DFT results

AsTe2 (#12) by HSE12s → calculated band gap 0.00 eV
Si4C3Ge (#121), uniaxially strained by +0.5% along [110] by HSE06 hybrid DFT → calculated band gap 0.78 eV
GaAlN2 (P-4m2), +1.6% biaxial strain in the (001) plane by HLE16 → calculated band gap 3.35 eV
Al5Sb3Te3 (#25) by rMS-RPBEl → calculated band gap 1.06 eV
TaPd2Al (#123), -1% (001) biaxial strain by HISS+SOC → calculated band gap 0.00 eV
Pb3CdSe3Te (R3m) by HSEsol → calculated band gap 0.85 eV
Y4Sb2S3 (#164) by TASK → calculated band gap 0.30 eV
Rh3Ru (#221) by DFT-LDA → calculated band gap 0.00 eV